r2SCAN+rVV10 gives Er-doped monoclinic ZrO2 (P21/c) with Er on 6.25% of cation sites and charge-compensating vacancies on 1.56% of O sites (epitaxially strained to the (001) plane of the polar phase at -2% biaxial strain, in its own lowest-energy orientation, single Zr30Er2O63 SQS) (remark: not checked against measurements) a mean static k value at fixed strain of 18.4, a static permittivity normal to the film at fixed strain, with its long axis along the film's normal and its twofold axis in the film's plane of 16.0, an orientationally averaged ε∞ of 4.83, a smallest principal component of the clamped static dielectric tensor of 15.8, a middle principal static relative permittivity at fixed strain of 19.2 and a largest principal static εr at constant strain of 20.1.

ωB97M-V//ωB97X-D3(BJ) predicts that the process SiHFCl2(g) + e⁻ → SiHCl2(g) + F⁺(g) + 2e⁻ (remark: not checked against measurements) has a thermochemical threshold at 0 K of 24.09 eV.

r2SCAN-D4//ωB97X-D3(BJ) gives dissociative electron attachment to gas-phase W(OH)3 forming OH⁻ and W(OH)2 (remark: not checked against measurements; a ground state's spin is unsure) a thermochemical threshold at 0 K of 3.02 eV.

HSE06 gives polar orthorhombic (Pca21) ZrO2 with Ca on 3.12% of the cation sites and Nb on 6.25% of the cation sites (stress-free, one quasi-random Zr29Nb2CaO64 cell) (remark: not checked against measurements) a BH of 196 GPa and a shear modulus (Voigt–Reuss–Hill average) of 105 GPa.